Simulation summary

α-cristobalite SiO2(101) with 4.9 single silanols per nm², band of the Si-O stretch of OH bonded to Si (mixed with the motion of the slab's own bonds; 5 modes per cell) at the reacting site after the step O-SiMe3* + Al2Me6 → O-Al2Me5* + SiMe4 (earlier: SiMe3(NMe2) binds at O-H and loses NMe2 as HNMe2), 1.6 nm² cell by r2SCAN+rVV10 (remark: the product may have lower forms) → mean length of the stretching bonds 1.621 Å, Cartesian force constant between the bond's two atoms (along the bond) 28.0 eV/Å², share of the named motion in the band 71 %